Simulation summary

Crystal  Symmetry  Case  Method  Remark  Result  experimental value
Sb2SeTe2  -  nanosheet, +1.2% biaxial strain in its plane  DFT-PBEsol  -  lowest optical phonon at the zone centre (negative if imaginary) 49.71 cm⁻¹  -
YNbO4  P-4m2  -  DFT-PBEsol  -  lattice constant a 3.556 Å; lattice constant c 5.349 Å; density 6.034 g/cm³; mean distance to the nearest neighbour 2.089 Å; shortest distance from O to its first shell of neighbours 2.013 Å; longest distance from O to its first shell of neighbours 2.563 Å  YNbO4 (β-fergusonite, C2/c): density 5.57 g/cm³ (calculated from cell)
ZrMn2 Laves phase  -  -  DFT (LDA)  -  density 8.333 g/cm³; mean distance to the nearest neighbour 2.528 Å; lattice constant a 4.806 Å; lattice constant c 8.013 Å; mean distance from the Zr site to its 16 nearest neighbours 2.867 Å  a = 5.016 Å (C14, X-ray diffraction)
InAl2P2Sb  #156  -  PET-MAD-S 1.6 (machine-learned potential)  -  volume 25.0 Å³ per atom  -
SnPb2SiGe4  Amm2  -0.75% biaxial strain in the (010) plane  DFT-PBE  -  energy relative to the unstrained cell 0.933 meV/atom; mean in-plane stress, positive in tension -0.693 GPa  -
RuCo5Ni2Al18  #8  -  DFT-PBE  -  largest spin moment on one atom 0.000 μB  -
In4Te2SeS  -  nanosheet, +0.75% uniaxial strain along a shortest lattice vector  HSE06@PBE  doubtful  ionization potential 5.68 eV  -
CdZnS2  #156  -  HSE06@PBE  -  calculated smallest direct gap 2.270 eV  -
h-BN  P63/mmc  -  GW (G0W0 from PBE)  -  calculated band gap 4.93 eV  band gap 6.4 eV (hexagonal, approximate)
Ru9Rh  P-6m2  -3% biaxial strain in the (0001) plane  SevenNet-0 (machine-learned potential)  -  volume 13.9 Å³ per atom  -
Ge2SbGaTe5  #156  +3% biaxial strain in the (0001) plane, other dimensions held  DFT (LDA)  doubtful  density of states within about 0.2 eV of the Fermi level 0.259 states/eV per atom  -
KSrHfBiO6  #216  -1.5% biaxial strain in the (111) plane  DFT-PBE  -  energy relative to the unstrained cell 5.264 meV/atom; mean in-plane stress, positive in tension -3.810 GPa  -